Calculated properties

HSE06 run on HfCrSi2C4 [P3m1, No. 156], at the lattice parameters of HfTaSi2C4 finished: largest spin moment on one atom = 2.261 μB
PET-MAD-S 1.6 (machine-learned potential) run on K3F2Cl [P-3m1, No. 164] finished: elastic constant C44 = 21.07 GPa, Poisson's ratio (Hill average) = 0.286, longitudinal speed of sound in a polycrystal = 4.413 km/s, transverse speed of sound in a polycrystal = 2.414 km/s, elastic Debye temperature = 284.5 K
HSE06 run on K2TiTeO6 [Fm-3m, No. 225] finished: theoretical smallest direct gap = 3.118 eV, median energy of the optical transitions = 9.383 eV
WC run on RuCuZn2 [Fm-3m, No. 225] finished: volume = 12.7 Å³/atom
LDA run on HfTi2In [Pmmm, No. 47] finished: formation energy = -0.15 eV/atom
PBEsol run on Ti4NbCo5 [P4/mmm, No. 123], pressurized to 1.5 GPa finished: volume = 12.7 Å³/atom
r2SCAN run on CaMg5As4 [P-3m1] finished: lowest optical phonon at the zone centre (negative if imaginary) = 62.81 cm⁻¹
r²SCAN+rVV10 run on W4Te5Se3 [Cm, No. 8] finished: formation energy = -0.26 eV/atom
r²SCAN+D3(BJ) run on Li2TeI6 [P-31m, No. 162] finished: lowest optical phonon at the zone centre (negative if imaginary) = 48.31 cm⁻¹
EAM (force field) run on Pd3AgCu2 [P-3m1, No. 164], sheared by +2.4% between the [11-20] and [0001] axes finished: lowest optical phonon at the zone centre (negative if imaginary) = 39.34 cm⁻¹
HSE06 run on GaAl3As3Sb [Cm], -0.5% biaxial strain in the (100) plane finished: longest distance from Al to its first shell of neighbours = 2.643 Å, strain normal to the (100) plane = 0.244 %
PBEsol run on Ca3PtO4 [I4/mmm, No. 139] finished: lowest optical phonon at the zone centre (negative if imaginary) = -166.7 cm⁻¹, mean electronic relative permittivity = 5.170, long-wavelength refractive index (mean over directions) = 2.274, birefringence (extraordinary less ordinary index) = -0.199
PBEsol run on SnPbGe2 [Pmc21], -0.8% biaxial strain in the (001) plane (remark: without LO-TO splitting) finished: highest zone-center phonon frequency = 224 cm-1
LDA+U run on Mg3Lu [Fm-3m, No. 225] finished: density of states within about 0.2 eV of the Fermi level = 0.453 states/eV per atom, mean Fermi velocity = 7.172 10⁵ m/s
MACE-MPA-0 (machine-learned potential) run on Cs2CdO2 [I4/mmm, No. 139] finished: bulk modulus = 17 GPa
PET-OMat-S (machine-learned potential) run on η-Ti3N2 finished: lowest optical phonon at the zone centre (negative if imaginary) = 145.2 cm⁻¹
LDA run on Ca4Cd4SiGe3 [I4mm, No. 107] (remark: doubtful) finished: density of states within about 0.4 eV of the Fermi level = 0.265 states/eV per atom
LDA run on LaSc3 [Cmmm, No. 65] finished: density of states within about 0.2 eV of the Fermi level = 1.362 states/eV per atom
optPBE-vdW run on HfFeNiSi2 [I-4m2] (remark: without LO-TO splitting) finished: highest zone-center phonon frequency = 507 cm-1
HSE06 run on ScPd4CuGa2 [P4/mmm, No. 123] (remark: without LO-TO splitting) finished: highest zone-center phonon frequency = 280 cm-1
PBEsol run on In3AlN3Sb [Pmm2] finished: bulk modulus = 100 GPa
B1WC run on Ca3PI3 [Pm, No. 6], at the lattice parameters of Cd3PI3 finished: theoretical band gap = 1.97 eV
PET-MAD-S 1.6 (machine-learned potential) run on Hf2Ti4CN5 [P3m1, No. 156] finished: lowest optical phonon at the zone centre (negative if imaginary) = 88.21 cm⁻¹
PBEsol run on Y3Sc2InN6 [C2/m, No. 12], +3.6% axial strain in the [010] direction (remark: doubtful) finished: mean electronic relative permittivity = 10.33, long-wavelength refractive index (mean over directions) = 3.213
r2SCAN run on Z-phase TaCrN [P4/nmm, No. 129] finished: density = 12.40 g/cm³, mean distance to the nearest neighbour = 2.102 Å, lattice constant a = 2.995 Å, lattice constant c = 7.376 Å, mean distance from the Ta site to its 5 nearest neighbours = 2.181 Å
PBEsol run on TaRu3Al2 [P4/mmm] finished: density of states within about 0.4 eV of the Fermi level = 0.421 states/eV per atom
LDA run on Y2SbSe [P4/mmm, No. 123] finished: formation energy = -1.56 eV/atom
MEAM (force field) run on FeMn4 [I4/m, No. 87], pressurized to 4 GPa finished: highest zone-centre vibration of the computed cell = 217.9 cm⁻¹
PBEsol run on MgHg2S3 [Cc], +3.6% uniaxial strain along [010] finished: energy relative to the unstrained cell = 4.495 meV/atom, uniaxial stress, positive in tension = 1.666 GPa
r2SCAN run on CaCd2Al2Se6 [P1, No. 1], at the lattice parameters of CaMg2Al2Se6 finished: lowest optical phonon at the zone centre (negative if imaginary) = 40.63 cm⁻¹, mean electronic relative permittivity = 5.235, long-wavelength refractive index (mean over directions) = 2.288
HSE06 run on ScInSb2S6 [R3m], -1.5% biaxial strain in the (0001) plane finished: theoretical band gap = 1.02 eV
PBEsol run on Sr3ZnGa3Si2 [P-62m, No. 189] finished: bulk modulus = 49 GPa